DFT results

When an O atom (bonded to 2 In and 1 Zn; 2.97 Å from the defect) at an O vacancy holding two H (charge +2; as one H on metal and a hydroxyl; the missing O was bonded to 2 In, 1 Ga and 1 Zn; nearest metals In at 2.0 Å, Zn at 2.1 Å, Ga at 2.3 Å, In at 2.8 Å and Zn at 3.2 Å) in amorphous InGaZnO4 is calculated with LAK on r2SCAN geometries (remark: such values missed their lab check; a learned potential made the glass), the ¹⁷O C_Q is 5.04 MHz.